DFT results

[DFT-PBE] spinel CdGa2O4 (Fd-3m), neutral Ga vacancy, 28-atom cell, from the pure elements (remark: doubtful: it includes the strain energy of another functional's geometry): formation energy = 8.83 eV
[DFT (r2SCAN)] (001)-oriented tetragonal Fe₂Si surface (I4/mmm), 13.2 Å thick: density of states within about 0.2 eV of the Fermi level = 0.725 states/eV per atom, spin polarisation near the Fermi level = -38.80 %, largest spin moment on one atom = 2.559 μB
[HSE06@PBE] (100)-oriented matlockite-type SrFBr surface, 8.4 Å thick: ionization energy = 6.82 eV
[HSE06@PBE] (010)-oriented monoclinic ordered Cd₀.₇₅Zn₀.₂₅Se surface (Cm), 8.4 Å thick: calculated band gap = 2.49 eV
[rSCAN] HfTi3O8 (Immm), neutral Ti vacancy (site 1 of 2), 36-atom cell, from the pure elements (remark: doubtful: it includes the strain energy of another functional's geometry): formation energy = 16.62 eV
[SCAN] hexagonal LiZnSb: calculated smallest direct gap = 0.417 eV
[HSE03] Hg2MgS2Se (I-4m2), (100) surface, 4.2 Å film: calculated smallest direct gap = 2.160 eV
[DFT (LDA)] tetragonal ordered Sr₀.₃₇₅Ca₀.₆₂₅ (I4/mmm): formation energy = 0.01 eV/atom